Compound & Space group & Case & Theory & Remark & Surface formation energy [J m-2] \\
\hline
2H-zinc sulfide(10-10) & - & 9.8 Å film & PET-OMAD-S (machine-learned potential) & - & 0.46 \\
Li3Ga2(0001) & R-3m & 13.8 Å film & PET-OMAD-S (machine-learned potential) & - & 1.77 \\
AlTaCSi(11-20) & R3m & 9.1 Å film & SevenNet-0 (machine-learned potential) & - & 1.79 \\
WTiO4(100) & Pmma & 7.9 Å film & GGA-PBEsol & - & 1.06 \\
Fe2Ni3(100) & C2/m & 10.6 Å film & EAM (force field) & - & 1.74 \\
FePt2Hg(110) & P4/mmm & 8.1 Å film & SevenNet-0 (machine-learned potential) & - & 0.60 \\
GaAlP2(11-20) & P3m1 & 5.8 Å film & GGA-PBEsol & doubtful: it includes the strain energy of another functional's geometry & 0.93 \\
B32 LiCd(111) & - & 7.6 Å film & PET-OMat-S (machine-learned potential) & - & 0.89 \\